We ran SevenNet-l3i5 (machine-learned potential) on tetragonal Ti3Ir2Pt (P4/mmm) and found that its ΔHf is -0.9 eV atom⁻¹.
When orthorhombic HfV2Mo3Si3 (Amm2) is calculated with DFT-PBEsol, the ΔHf is -0.5 eV atom⁻¹.
When CoNiB2 (C2/m) is calculated with DFT-PBEsol, the ΔHf is -0.4 eV atom⁻¹.
When Sc6BiSe3 (P21/m) is calculated with DFT-HSE06 (remark: doubtful: it includes the strain energy of another functional's geometry), the ΔHf is -1.2 eV atom⁻¹.
When Y3Pd2 (P4/mbm) is calculated with DFT-PBEsol, the ΔHf is -0.7 eV atom⁻¹.
When Ba2RhNi (R3m) is calculated with PET-OMat-S (machine-learned potential), the ΔHf is -0.1 eV atom⁻¹.
When tetragonal WIr5Al4 (P4/mmm) is calculated with rev-vdW-DF2 (remark: doubtful: it includes the strain energy of another functional's geometry), the ΔHf is -0.7 eV atom⁻¹.
When tetragonal Mn5Fe3Co4Sn2Si2 (I-42m) is calculated with DFT-HSE06 (remark: doubtful: the cell isn't fully relaxed), the ΔHf is -0.1 eV atom⁻¹.
When Ti3V2C5 (C2/m) is calculated with DFT-PBEsol, the ΔHf is -0.8 eV atom⁻¹.
We ran DFT-HSE06 on Pd4Pt4Si3Ge (I4mm) and found that its ΔHf is -0.8 eV atom⁻¹.
We ran DFT-HSE06 on tetragonal Mg4ZnIn5 (P4/mmm) (remark: doubtful: it includes the strain energy of another functional's geometry) and found that its ΔHf is -0.1 eV atom⁻¹.
We ran DFT-HSE06 on tetragonal Ru6RhAl7 (P4/mmm) and found that its ΔHf is -0.9 eV atom⁻¹.
We ran DFT-r2SCAN on a nanosheet of monoclinic Hf2VSnS8 (P2/m) (1L) (remark: doubtful: it includes the strain energy of another functional's geometry) and found that its ΔHf is -1.2 eV atom⁻¹.
When Cs4KH5 (R-3m) is calculated with DFT-HSE06, the ΔHf is -0.2 eV atom⁻¹.
We ran DFT-r2SCAN on tetragonal AuGa5Te8 (P-42m) and found that its ΔHf is -0.4 eV atom⁻¹.
We ran DFT-PBEsol on orthorhombic TaTi4WRu6 (Imm2) and found that its ΔHf is -0.5 eV atom⁻¹.